{"compound": "GeBi2S2Te2", "space_group": "R3m, #160", "system": "ultrathin sheet, 1 layer", "method": "r2SCAN", "remark": "doubtful", "ionisation energy [eV]": 4.88}
{"compound": "Hf3Ta4NbC8", "space_group": "Cm", "system": "P substituting for C (site 2 of 8), 1 in 24", "method": "LDA", "DOS near EF (about ±0.4 eV) [states/eV per atom]": 0.291}
{"compound": "Cs5AuAs2", "space_group": "R-3m, #166", "system": "cadmium-for-gold substitution (Cd(Au)), 1 in 4", "method": "optB86b-vdW", "remark": "doubtful: it includes the strain energy of another functional's geometry", "energy of substitution [eV]": 1.11}
{"compound": "Hf4GaSnN2(11-20) surface", "space_group": "P-6m2, #187", "system": "4.8 Å film", "method": "WC", "DOS near EF (about ±0.2 eV) [states/eV per atom]": 0.594}
{"compound": "HfPtSe2Te2", "space_group": "Cm, #8", "system": "ultrathin sheet, 2 layers", "method": "HSE06+D3(BJ)", "remark": "doubtful", "E_vac − E_CBM [eV]": 4.77}
{"compound": "ilmenite nickel titanium trioxide", "system": "scandium-for-nickel substitution (Sc(Ni)), 25% Sc", "method": "r2SCAN", "remark": "not the ground state", "net μ_spin per cell [μ_B]": 5, "maximum spin magnetic moment on a single atom [μ_B]": 1.574}
{"compound": "Sr3Pt7Zn2", "space_group": "C2/m", "system": "In substituting for Zn, 1 in 6", "method": "r2SCAN", "lattice constant a [angstrom]": 9.680, "b [angstrom]": 5.588, "lattice parameter c [angstrom]": 9.158, "average bond length at the dopant site (6 nearest neighbors) [angstrom]": 2.669, "atomic volume change ΔΩ/Ω0 [%]": 1.294}
{"compound": "SrTaNO2", "space_group": "Pmc21", "method": "PBEsol", "bulk modulus [GPa]": 173}